Simulation summary

PBEsol on rescaled r2SCAN geometries predicts that He at a vacancy trap on the O sublattice of iridium oxide (space group P4<sub>2</sub>/mnm) (He coordinated by 5 O and 2 Ir) (remark: not checked against measurements) has an interstitial He–vacancy binding energy without zero-point correction (positive = attractive) of 0.16 eV and an energy released when the vacancy captures an interstitial He atom (positive if exothermic, with r²SCAN zero-point correction) of 0.17 eV.
PBEsol on rescaled r2SCAN geometries gives He at a vacancy trap on the Si sublattice of iridium monosilicide (space group Pnma) (He coordinated by 6 Ir and 2 Si) (remark: not checked against measurements) an interstitial He–vacancy binding energy without zero-point correction (positive = attractive) of 1.68 eV and an energy released when the vacancy captures an interstitial He atom (positive if exothermic, with r²SCAN zero-point correction) of 1.75 eV.
r2SCAN+rVV10 on rescaled r2SCAN geometries predicts that He at a vacancy trap on the Si sublattice of dinickel silicide (space group Pnma) (He adjacent to 10 Ni) (remark: not checked against measurements) has an interstitial He–vacancy binding energy without zero-point correction (positive = attractive) of 2.73 eV and an energy released when the vacancy captures an interstitial He atom (positive if exothermic, with r²SCAN zero-point correction) of 2.78 eV.
r2SCAN predicts that He at a vacancy trap on the Si sublattice of titanium monosilicide (space group Pnma) (He adjacent to 3 Ti) (remark: not checked against measurements) has an interstitial He–vacancy binding energy without zero-point correction (positive = attractive) of 2.91 eV and an E<sub>b</sub> of interstitial He to the vacancy (with ZPE, E<sub>b</sub> > 0 for attraction) of 2.92 eV.
RPBE on rescaled r2SCAN geometries gives He at a vacancy trap on the O sublattice of ruthenium dioxide (space group P4<sub>2</sub>/mnm) (He coordinated by 3 Ru and 1 O) (remark: not checked against measurements; run without spin, though r2SCAN would give the crystal moments; it has a very soft mode at the vacancy, so its vibrations are rough) an energy released when the vacancy captures an interstitial He atom (positive if exothermic, with r²SCAN zero-point correction) of 1.37 eV.
PBEsol on rescaled r2SCAN geometries gives He at a vacancy trap on the W sublattice of tungsten mononitride (space group Pm-3m) (He adjacent to 4 N) (remark: not checked against measurements) an interstitial He–vacancy binding energy without zero-point correction (positive = attractive) of 0.18 eV and an energy released when the vacancy captures an interstitial He atom (positive if exothermic, with r²SCAN zero-point correction) of 0.20 eV.